First-principles data

LAK on r2SCAN geometries predicts that an In atom (bonded to 5 O; 2.99 Å from the defect) at interstitial H (charge +1; as a hydroxyl; nearest metals Ga at 2.4 Å, Ga at 2.4 Å, Ga at 2.4 Å, In at 2.8 Å and In at 2.9 Å) in amorphous indium-gallium oxide (2:1 In:Ga) (remark: such values missed their lab check, which had only other elements; a learned potential made the glass) has a quadrupole coupling constant C_Q of ¹¹⁵In of 324 MHz. r2SCAN with semicore states gives an In atom (bonded to 6 O at 2.12 to 2.28 Å) in amorphous indium-gallium oxide (3:1 In:Ga) (defect-free, quenched sample 5) (remark: such values missed their lab check, which had only other elements; a learned potential made the glass) a quadrupole coupling constant C_Q of ¹¹⁵In of 128 MHz.